Simulation summary

YHfAl intermetallic in P4/nmm by DFT-HSE06 -> density of states within about 0.2 eV of the Fermi level 0.653 states/eV per atom
Ga$_4$PSb$_3$ in Cm, -1.6% biaxial strain parallel to (001) by optB88-vdW -> density of states within about 0.2 eV of the Fermi level 0.035 states/eV per atom
SrLaAu$_2$Ga$_2$ intermetallic in P-3m1 by LDA+U -> density of states within about 0.2 eV of the Fermi level 0.829 states/eV per atom
SnSbAs$_2$ in Cm by SG4 -> density of states within about 0.2 eV of the Fermi level 0.461 states/eV per atom, mean Fermi velocity 9.080 10⁵ m/s